Simulation summary

Formula & Symmetry & Case & Theory & Average κ$_{L}$ at 300 K [W/mK] & Basal-plane (⊥ c) lattice thermal conductivity at T = 300 K [W/mK] & c-axis κ$_{lat}$ at 300 K [W/mK] & Average lattice thermal conductivity of the isotopically pure crystal at 300 K [W/mK] \\
\hline
rock-salt SrSe & Fm-3m & -3.6% biaxial strain in the (001) plane & PET-OMat-S (machine-learned potential) & 16.74 & 19.97 & 10.27 & 17.68 \\